{"compound": "hexagonal Mo4Co3", "space_group": "P6/mmm, hexagonal", "method": "DFT (PBEsol)", "formation energy [eV/atom]": -0.02}
{"compound": "Zn2PN3", "space_group": "Cmc21", "method": "PET-OMAD-S (machine-learned potential)", "formation energy [eV/atom]": -0.52}
{"compound": "monoclinic Y6ScInN8", "space_group": "P2/m, monoclinic", "method": "r2SCAN meta-GGA", "formation energy [eV/atom]": -1.77}
{"compound": "SrZnOTe", "space_group": "P63mc", "method": "DFT (PBEsol)", "formation energy [eV/atom]": -1.65}
{"compound": "Ba2CuAgF12", "space_group": "C2/m", "method": "DFT (PBEsol)", "formation energy [eV/atom]": -2.12}
{"compound": "orthorhombic ZrMo2B4", "space_group": "Immm, orthorhombic", "method": "SevenNet-0 (machine-learned potential)", "formation energy [eV/atom]": -0.76}
{"compound": "tetragonal Co5Pd", "space_group": "P4/mmm, tetragonal", "method": "DFT (PBEsol)", "formation energy [eV/atom]": 0.06}
{"compound": "orthorhombic HfTi2Ru4Al", "space_group": "Pmmm, orthorhombic", "method": "MACE-MPA-0 (machine-learned potential)", "formation energy [eV/atom]": -0.76}
{"compound": "monoclinic TiHf2TaSe8", "space_group": "P2/m, monoclinic", "method": "vdW-DF2", "formation energy [eV/atom]": -1.12}
{"compound": "TiSn7O16", "space_group": "C2", "method": "HSE06 hybrid DFT", "formation energy [eV/atom]": -1.89}
{"compound": "tetragonal Sc3Ru2Co", "space_group": "P4/mmm, tetragonal", "method": "DFT (PBEsol)", "formation energy [eV/atom]": -0.46}
{"compound": "tetragonal Zn4SSePoTe", "space_group": "I-4, tetragonal", "method": "DFT (PBEsol)", "formation energy [eV/atom]": -0.45}